Calculated properties

crystal & case & method & remark & result \\
\hline
rock salt GaN with Zn on 8.33% of the cation sites and Sn on 8.33% of the cation sites & stress-free, one quasi-random Ga40Zn4Sn4N48 cell & r2SCAN meta-GGA & the same calculation in HSE06 missed its lab check & calculated band gap (counting any defect levels) 1.08 eV \\
Hf₀.₇₅Zr₀.₂₅O₂ (polar orthorhombic Pca2₁) doped with Ga on 12.5% of the cation sublattice and charge-balanced by vacancies on 3.12% of O sites & fully relaxed, single Hf₂₁Zr₇Ga₄O₆₂ SQS & HSE06 on r2SCAN+rVV10 geometries & not checked against measurements & calculated band gap (counting any defect levels) 5.54 eV \\
antipolar Pbca-Hf₀.₅Zr₀.₅O₂ with 6.25% of the host cations replaced by strontium and 6.25% by tungsten & fully relaxed, single Hf₁₄Zr₁₄Sr₂W₂O₆₄ SQS & HSE06 on r2SCAN+rVV10 geometries & not checked against measurements & calculated band gap (counting any defect levels) 3.80 eV \\
layered hexagonal phase of AlN containing zinc at 8.33% and zirconium at 8.33% of the cation sites, constrained to stay flat & in-plane lattice fixed to that of wurtzite (0001) at -1% biaxial strain, one Al₄₀Zn₄Zr₄N₄₈ special quasirandom structure & HSE06 on r2SCAN+rVV10 geometries & this method missed its lab check & calculated band gap (counting any defect levels) 2.93 eV \\
Pca2_1 ZrO₂:(La,Sc) with 6.25% La and 6.25% Sc on the cation sublattice and 3.12% charge-compensating V_O on the O sublattice & no applied stress, one quasirandom Zr₂₈La₂Sc₂O₆₂ supercell, single-domain homogeneous reversal, Pbcm-mediated, O crossing from one side of the cation planes to the other & HSE06 on r2SCAN+rVV10 geometries & a more distorted form of the stress-free polar phase is lower & calculated band gap (at the transition state) 4.80 eV \\
H-MoSTe on MoSe₂ (bilayer, AbA CaC, Te-Mo-S bottom to top) & stacking listed bottom to top, anions in uppercase, layers strained to a common in-plane lattice constant & DFT-LDA & not checked against measurements & calculated band gap 0.91 eV \\
ZrO₂ (polar orthorhombic Pca2₁) doped with Er on 6.25% of the cation sublattice and charge-balanced by vacancies on 1.56% of O sites & epitaxial constraint: polar phase (001), biaxial strain -2%, orientation of lowest energy for this phase, 1 SQS, Zr₃₀Er₂O₆₃ & HSE06 on r2SCAN+rVV10 geometries & not checked against measurements; 4f levels left out & calculated band gap (counting any defect levels) 4.86 eV \\
polar orthorhombic (Pca21) ZrO2 with Sr on 3.12% of the cation sites and Ta on 6.25% of the cation sites & stress-free, one quasi-random Zr29Ta2SrO64 cell, lowest unconstrained path found for polarization reversal in 32 formula units & HSE06 on r2SCAN+rVV10 geometries & - & calculated band gap (at the transition state) 5.49 eV \\
ferroelectric orthorhombic HfO₂ (space group Pca21) with 3.12% of the anion sites occupied by Se & variable-cell relaxation to zero stress, Hf₃₂O₆₂Se₂ supercell & HSE06 on r2SCAN+rVV10 geometries & not checked against measurements & calculated band gap (counting any defect levels) 3.57 eV \\
sodium and yttrium co-doped ZnO, rocksalt phase, at 16.7% and 16.7% of the cation sites, respectively & fully relaxed, single Zn₃₂Na₈Y₈O₄₈ SQS & DFT-LDA & the same calculation in HSE06 missed its lab check & calculated band gap (counting any defect levels) 1.81 eV \\
Hf₀.₅Zr₀.₅O₂ (polar orthorhombic Pca2₁) doped with Sr on 3.12% of the cation sublattice and charge-balanced by vacancies on 1.56% of O sites & epitaxial constraint: polar phase (111), biaxial strain +3%, orientation of lowest energy for this phase, 1 SQS, Zr₁₆Hf₁₅SrO₆₃ & HSE06 on r2SCAN+rVV10 geometries & not checked against measurements & calculated band gap (counting any defect levels) 5.17 eV \\
Ce-doped antipolar orthorhombic Pbca Hf₀.₅Zr₀.₅O₂ with 12.5% of the cation sites occupied by Ce & epitaxial constraint: polar phase (111), biaxial strain 0%, orientation of lowest energy for this phase, 1 SQS, Hf₁₄Zr₁₄Ce₄O₆₄ & DFT (PBEsol) & not checked against measurements & calculated band gap (counting any defect levels) 2.11 eV \\
Ruddlesden-Popper Sr5Ti4O13 with 1 Al for Ti and 1 Nb for Ti in 2 formula units & lowest arrangement found, stress-free, space group C2 & DD-PBE0 on r2SCAN+rVV10 geometries & not checked against measurements & calculated band gap 3.53 eV \\
monolayer GaSe-type InTe on a polar α-In₂Se₃-type Ga₂Se₃ monolayer & √3×√3 on 2×2 cells, rotated by 30°, the polar layer strained to fit, the polar layer's dipole away from GaSe-type InTe, which lies on its sixfold side & HSE06 on r2SCAN+rVV10 geometries & not checked against measurements & calculated band gap 1.20 eV \\
BaTiO₃ perovskite (2 N_O + 1 O vacancy per 8 f.u.) & lowest-energy configuration found, zero stress, space group P1 & HSE06 on r2SCAN+rVV10 geometries & not checked against measurements & calculated band gap 2.96 eV \\
bilayer of SnSSe (Se-Sn-S from the bottom) on SnSSe (S-Sn-Se from the bottom) in AbC BcA stacking & anion positions in capital letters, lowest atomic plane first & rev-vdW-DF2 with spin-orbit coupling & not checked against measurements & calculated band gap 0.43 eV \\